DFT results

- cubic CaSiO3 perovskite in Pm-3m, +3% biaxial strain in the (110) plane: r2SCAN ρ_calc 4.041 g cm⁻³, ⟨dNN⟩ 1.948 Å, min. O–1NN distance 1.802 Å, d_max from O to its first coordination shell 1.839 Å, perpendicular strain ε⊥ along the (110) normal -1.196 % [observed: unstrained CaSiO3 (perovskite, Pm-3m): density = 4.25 g/cm³]
- TiRu3C in Pm-3m, No. 221, lattice fixed to that of ZrRu3C: SOGGA (remark: without LO-TO splitting) highest optical phonon frequency at Γ 550 cm-1
- TaZr2Te6 in P-3m1: rVV10 formation energy from the elements -0.62 eV/atom
- CaNiGa2 in Cmcm, No. 63, lattice fixed to that of CaZnGa2: PBEsol average DOS within approximately ±0.2 eV of the Fermi level 0.529 states/eV per atom
- PtN2O2 in R-3m, No. 166, (0001)-plane biaxial strain: +4.5%: BEEF-vdW atomic volume 16.0 Å3/atom
- YInSe3 in R3c: LDA mh* (harmonic average over directions) 0.612 mₑ
- LaInAl in P6_3/mmc, No. 194: HSE06 (remark: doubtful: it relaxed to a cell whose proportions differ from the given one's by over 8%) formation energy from the elements -0.59 eV/atom
- TiClI3 in P63mc, at 1.5 GPa: r2SCAN+D3(BJ) calculated energy gap 1.80 eV
- VCoGe in P6_3/mmc, No. 194, -2.4% biaxial strain in (0001), no Poisson relaxation: r2SCAN ⟨dNN⟩ 2.381 Å, min. Ge–1NN distance 2.302 Å, d_max from Ge to its first coordination shell 2.629 Å
- ZrSnO4 in C2/c, No. 15: r2SCAN (remark: without LO-TO splitting) highest optical phonon frequency at Γ 728 cm-1
- ReAlB4 in P6/mmm, No. 191: MS-PBEl average DOS within approximately ±0.2 eV of the Fermi level 0.332 states/eV per atom
- Ca2BrCl7 in P1, No. 1: r2SCAN+D4 (remark: doubtful) electron band mass 1.28 mₑ